Simulation summary

r2SCAN+rVV10 predicts that Nb2I5Cl [P-1] has a formation energy of -0.79 eV atom⁻¹.
HSE gives O₄SbY [P2/c, No. 13] a calculated direct gap E_g^dir of 4.61 eV, a mass per unit volume of 5.99 g/cm3 and a signed distance to the hull of all other phases (positive above) of 24 meV per atom.